{"formula": "SrCo2Ga2", "sg": "P4/nmm", "case": "(100) surface, 4.2 Å film", "xc": "PBEsol+DMFT", "largest long-lived d-shell local moment in the paramagnetic state [Bohr magnetons]": 0.891, "max. instantaneous d moment [Bohr magnetons]": 1.557, "mass enhancement m*/m": 2.356}
{"formula": "tetragonal WTi4Ge3", "sg": "No. 140", "xc": "PET-OMAD-S (machine-learned potential)", "remark": "without LO-TO splitting", "highest Γ-point phonon frequency [cm^-1]": 313}
{"formula": "Ca3Bi3As2PSeS2", "sg": "P1", "xc": "mTASK", "effective mass of electrons [m_e]": 0.87}
{"formula": "Sr2ScNbO6", "sg": "P21/c", "case": "(010) surface, 5.7 Å film", "xc": "r²SCAN+rVV10", "electron affinity (EA) [eV]": 1.4}
{"formula": "trigonal Cu2LaSrAs2", "sg": "No. 164", "case": "neutral Xe_i center, 24-atom supercell, elemental reference states", "xc": "PET-OMAD-S (machine-learned potential)", "defect formation energy [eV]": 5.7}
{"formula": "monoclinic Cr2Y2C3", "sg": "No. 12", "case": "N_C center (3-fold site), 1-in-12 replacement", "xc": "OFR2", "remark": "doubtful: it includes the strain energy of another functional's geometry", "ΔE_sub [eV]": -1.6}
{"formula": "monoclinic In6P4AsSb", "sg": "No. 5", "case": "neutral V_P center (site 4 of 4), supercell of 36 atoms", "xc": "SCAN+rVV10", "remark": "doubtful: the moment doesn't fit the electron count, so bands are partly filled on this k-mesh", "total spin magnetic moment of the cell [Bohr magnetons]": 0.788, "max. atomic spin moment ms [Bohr magnetons]": 0.066}
{"formula": "orthorhombic In2BPAs2", "sg": "No. 44", "xc": "SevenNet-0 (machine-learned potential)", "remark": "doubtful: it relaxed to a cell whose proportions differ from the given one's by over 8%", "lowest zone-center optical phonon frequency (negative if imaginary) [cm^-1]": 35.28}
{"formula": "tetragonal Zn4Ni5Ir(101) surface", "sg": "No. 123", "case": "7.8 Å thick", "xc": "DFT-HSE06", "WF [eV]": 4.1}
{"formula": "tetragonal BaLiOH", "sg": "No. 129", "case": "Mg_Li center, 1-in-8 replacement", "xc": "DFT-r2SCAN", "remark": "doubtful", "total spin magnetic moment of the cell [Bohr magnetons]": 0.120, "max. atomic spin moment ms [Bohr magnetons]": 0.004}
{"formula": "CoNi2Cu5", "sg": "Pm", "case": "neutral Ni-on-Co antisite, 32-atom cell, from the pure elements", "xc": "BEEF-vdW", "remark": "doubtful: it includes the strain energy of another functional's geometry", "defect formation energy [eV]": -0.3}
{"formula": "tetragonal Al3Ni2V", "sg": "No. 123", "xc": "DFT (LDA)", "electronic density of states near the Fermi level (within about 0.4 eV) [states/eV per atom]": 0.519}